Compound	Space group	Case	Functional	Remark	Result	measured
monoclinic ordered In$_{0.5}$Ga$_{0.5}$Se	Cm	two-dimensional structure, 1L nanosheet	HSE06@PBE	-	VBM depth below vacuum 6.26 eV	-
gallium selenide	-	neutral Ga vacancy (V$_\text{Ga}$) in a sheet, 36-atom cell, Ga-rich growth conditions	PET-OMat-S (machine-learned potential)	-	formation enthalpy 2.28 eV	-
(001)-oriented tetragonal Ti$_{2}$NbN$_{3}$ surface	I4/mmm	19.4 Å slab	DFT-PBEsol	-	density of states within about 0.2 eV of the Fermi energy 0.439 states/eV per atom	-
tetragonal Mn$_{3}$Co$_{3}$Pt$_{2}$	P4mm	Au atom occupying a Pt lattice site (Au$_\text{Pt}$) (next to 8 Co and 4 Mn), 12.5% Au doping	DFT-r2SCAN	not the ground state	density of states within about 0.4 eV of the Fermi energy 0.609 states/eV per atom; spin polarisation in the vicinity of the Fermi level -53.31 %; net spin magnetization integrated over the cell 72.55 μ_B; largest on-site spin moment 3.890 μ_B	-
MgSnO3	R32	Ga substituting for Sn, 12.5% Ga	DFT-PBEsol	-	computed maximum gap around the Fermi energy 2.357 eV; computed highest occupied to lowest unoccupied eigenvalue gap 0.000 eV	MgSnO3 (phase not stated): optical gap 3.38 eV (film, direct allowed, spray-deposited from 1:1 Mg:Sn solution, annealed at 500 C, Tauc plot)
cubic MgMnRh$_{4}$O$_{8}$	F$\bar{4}$3m	-	optB88-vdW	-	computed band gap 0.83 eV	-
monoclinic ordered Sb$_{2}$S$_{0.5}$Se$_{0.5}$Te$_{2}$	Pm	-	PBE+D3(BJ)	-	cell volume per atom 29.1 A^3/atom	-
rhombohedral ordered AlP$_{0.5}$As$_{0.5}$	R3m	-	HSEsol	-	computed band gap 1.99 eV	-